Calculated properties

## Th3TlC (space group Pm-3m)
r2SCAN results
formation enthalpy: -0.31 eV/atom

## Ti2RhCu2Ge2Si2 (space group P4/nmm)
r2SCAN results
formation enthalpy: -0.48 eV/atom

## ZrSiSe4 (space group C2/m)
r2SCAN+rVV10 results
formation enthalpy: -0.98 eV/atom

## LaCr2Th2N6 (space group I4/mmm)
PBEsol results
formation enthalpy: -1.34 eV/atom

## Cu$_{2}$HgRuSe$_{4}$ (space group P2$_{1}$)
r2SCAN+rVV10 results
formation enthalpy: -0.27 eV/atom

## SrMo$_{2}$O$_{5}$ (space group R$\bar{3}$m)
r2SCAN results
formation enthalpy: -2.45 eV/atom

## Sr2YPSe6 (space group P-1)
r2SCAN results
formation enthalpy: -1.48 eV/atom

## Ca$_{3}$CrO$_{4}$ (space group Pmmm)
HSE06 results
formation enthalpy: -2.71 eV/atom

## Pt$_{2}$ZrSe$_{4}$ (space group P$\bar{3}$m1)
r2SCAN+rVV10 results
formation enthalpy: -0.85 eV/atom

## Ag$_{2}$BiIO$_{6}$ (space group P$\bar{1}$)
r2SCAN+rVV10 results
formation enthalpy: -0.59 eV/atom

## Al$_{2}$HfTe$_{5}$ (space group C2/m)
r2SCAN+rVV10 results
formation enthalpy: -0.67 eV/atom

## V$_{7}$CrGa$_{4}$N$_{4}$ (space group P6$_{3}$mc)
PBEsol results
formation enthalpy: -0.83 eV/atom

## Ba$_{3}$ScInN$_{4}$ (space group P$\bar{1}$)
r2SCAN results
formation enthalpy: -0.88 eV/atom

## AlSnAsO$_{4}$ (space group P$\bar{1}$)
r2SCAN+rVV10 results
formation enthalpy: -2.02 eV/atom

## Cu2Ni2O5 (space group P-3m1)
r2SCAN+U results
formation enthalpy: -0.82 eV/atom

## Zn$_{2}$GeO$_{3}$ (space group P2$_{1}$/c)
r2SCAN results
formation enthalpy: -1.38 eV/atom

## MgSi$_{3}$ (space group Cmcm)
r2SCAN results
formation enthalpy: 0.00 eV/atom

## LiBeTiF$_{7}$ (space group Cm)
r2SCAN+U results
formation enthalpy: -3.49 eV/atom

## NaNdMnWO6 (space group P21)
r2SCAN results
formation enthalpy: -2.67 eV/atom

## Heusler Co$_{2}$VAl
r2SCAN results
formation enthalpy: -0.44 eV/atom

## FeMo$_{3}$O$_{6}$ (space group Iba2)
r2SCAN+U results
formation enthalpy: -1.78 eV/atom

## SmPtGeBr$_{7}$ (space group C2/m)
r2SCAN+rVV10 results
formation enthalpy: -1.16 eV/atom

## Ti$_{3}$Fe$_{2}$Rh$_{3}$Sn$_{3}$ (space group Imm2)
r2SCAN results
formation enthalpy: -0.55 eV/atom

## A-type Y2O3 (space group P-3m1)
r2SCAN results
formation enthalpy: -3.82 eV/atom
experiment: Y2O3 (C): formation enthalpy = -1905.3 kJ/mol (298 K)

## YMoAlC (space group Pnma)
r2SCAN results
formation enthalpy: -0.46 eV/atom

## Hf$_{2}$MnIn (space group P4/mmm)
r2SCAN results
formation enthalpy: -0.14 eV/atom

## Ag$_{2}$MgO$_{2}$ (space group I$\bar{4}$2d)
r2SCAN results
formation enthalpy: -1.14 eV/atom

## HgNbSe$_{3}$ (space group P1)
r2SCAN+rVV10 results
formation enthalpy: -0.67 eV/atom

## Ag$_{3}$Ga$_{2}$P$_{3}$ (space group C2/m)
r2SCAN+rVV10 results
formation enthalpy: -0.18 eV/atom

## V$_{9}$Ni$_{2}$Si (space group P$\bar{3}$c1)
r2SCAN results
formation enthalpy: -0.28 eV/atom

## Sr$_{2}$YCoO$_{5}$ (space group P2$_{1}$/c)
r2SCAN+U results
formation enthalpy: -2.81 eV/atom

## Nb$_{3}$Te (space group Pm$\bar{3}$n)
r2SCAN results
formation enthalpy: -0.23 eV/atom